Simulation summary

With DFT-r2SCAN, we obtain for Be on Ga's site next to Se on As's site in zinc-blende GaAs (F-43m) (charge 0, C3v symmetry) an average distance between the defect Be and its 3 neighbouring As atoms in a supercell of 64 lattice sites sampled at a single k-point of 2.283 angstrom and a total spin moment m_spin of 0 Bohr magnetons.